Simulation summary

crystal; space group; case; theory; remark; result
Ga1 Mg1 Pd1; I4mm; neutral magnesium vacancy (VMg), 27-site supercell, all Δμ = 0 relative to the elemental phases; SCAN+rVV10; doubtful: it includes the strain energy of another functional's geometry; defect formation energy 1.71 eV
Pb2 S2 Se1 Sn1 (11-20); P-3m1; 8.4-Å-thick slab; HSE06; -; surface formation energy 0.15 J/m2